rev-vdW-DF2 gives CH₂CCHCH/Ir(111) (remark: this method missed its lab check) a formation energy referenced to gas-phase CH₄ and H₂ of 3.07 eV.